DFT results

HSE06 ΔSCF on r2SCAN+rVV10 geometries gives a C atom (in a molecule with no bond to the surface; bonded to 2 H and 2 C; one of 2 alike) of intact adsorbed BuOH on amorphous SiO$_2$ with a surface OH density of 4.1 nm⁻² (adsorbed at an areal density of 0.69/nm²) (remark: not checked against measurements; one small patch, and a learned potential made the glass; the surface is metastable, as it has a lower form) a core-level C 1s binding-energy shift (relative to C bonded to 2 H and 2 C in gaseous BuOH, 1.52 and 1.52 Å from its heavy neighbours) of -0.69 eV.
PBEsol ΔSCF on r2SCAN+rVV10 geometries gives a C atom (in C3H9HfO3; bonded to 3 H and O; one of 3 alike) of the adsorbed product of the step O-H* + Hf(OMe)4 → O-Hf(OMe)3* + MeOH on hydroxyl-covered monoclinic HfO$_2$($\bar{1}$11) with OH densities of 2.3 nm⁻² (terminal) and 2.3 nm⁻² (bridging) (adsorbed at an areal density of 0.76/nm²) (remark: not checked against measurements; the product may have lower forms) a core-level C 1s binding-energy shift (relative to C bonded to 3 H and O in gaseous Hf(OMe)4) of -0.02 eV.
PBEsol ΔSCF on r2SCAN+rVV10 geometries predicts that a C atom (in CH3; bonded to 3 H, and to Si of the surface) of reacted AlMe2Cl (split into CH3AlClF (with F from the slab, on F) and CH3 (on Si)) on 2×1-reconstructed Si(100) slab with both atoms of every dimer singly F-terminated (adsorbed at an areal density of 0.85/nm²) (remark: not checked against measurements; other products may be lower) has a core-level C 1s binding-energy shift (relative to C bonded to 3 H and Al in gaseous AlMe2Cl) of -0.05 eV.
RPBE ΔSCF on r2SCAN+rVV10 geometries predicts that a C atom (bonded to 3 H and N; one of 8 alike) of intact adsorbed Ta(NMe2)5 on Ru(0001) (clean surface) (adsorbed at an areal density of 0.99/nm²) (remark: not checked against measurements; at best metastable, as a reacted form is lower) has a core-level C 1s binding-energy shift (relative to C bonded to 3 H and N in gaseous Ta(NMe2)5, after adding the adsorbate-free surface's work function) of -0.19 eV.
PBEsol ΔSCF on r2SCAN+rVV10 geometries gives a C atom (bonded to 3 H and O) of intact adsorbed SiMe3(OMe) on amorphous Al$_2$O$_3$ with a surface OH density of 7.2 nm⁻² (adsorbed at an areal density of 0.90/nm²) (remark: not checked against measurements; one small patch, and a learned potential made the glass; the surface is metastable, as it has a lower form) a core-level C 1s binding-energy shift (relative to C bonded to 3 H and O in gaseous SiMe3(OMe)) of -0.06 eV.